Calculated properties

A (102)-oriented surface of LaSnO in No. 129 was studied in DFT-r2SCAN, where its work function Φ equals 2.88 eV.